Simulation summary

At the r²SCAN ΔSCF on r²SCAN+rVV10 geometries level, a surface Zr atom (bonded to 6 O, and to S of the adsorbate; 1.7 Å below the adsorbate-free surface's top heavy atom; one of 2 alike) beside the adsorbed product of the step OH* + EtSH → SEt* + H2O on hydroxylated m-ZrO2(-111) slab with 4.5 bridge-bonded OH per nm² of surface (areal coverage of 0.75 per square nanometer) (remark: its lab check passed, but had no case like this; its calibration, in a metal, may not carry over; the product may have lower forms; less sure for a transition metal in a compound) shows a Zr 3d5/2 BE (vs. E_vac of the adsorbate-free surface, one-point calibration to experiment) of 185.99 eV.